DFT results

Calculations on the (112̄0) surface of NbCrCN (R3m) (9.2 Å film) with r2SCAN yield a calculated bandgap energy of 0.00 eV. Calculations on the (001) surface of BiRuPb₂O₆ (P2₁/c) (12.5 Å film) with HSE06 (remark: not the ground state) yield a calculated bandgap energy of 1.43 eV. Calculations on the (010) surface of InTi₂Hf₃ (Cmmm) (6.6 Å film) with PBEsol yield a calculated bandgap energy of 0.00 eV. With HISS, we obtain for GaCoRuTa (F4̄3m) a calculated bandgap energy of 0.00 eV. Calculations on Co3CuAu4In4 (P2/m) with PBEsol+DMFT yield a calculated bandgap energy of 0.00 eV. Calculations on Sn₂TaS₃TeSe₂ (Cm) with rev-vdW-DF2 yield a calculated bandgap energy of 0.00 eV. Calculations on the (11-20) surface of BeZn4S3Te2 (R3m) (5.9 Å film) with r2SCAN yield a calculated bandgap energy of 2.08 eV. With rVV10, we obtain for an atomically thin sheet of VNb₃Te₈ (R3̄m) (3 layers) (remark: not the ground state) a calculated bandgap energy of 0.00 eV.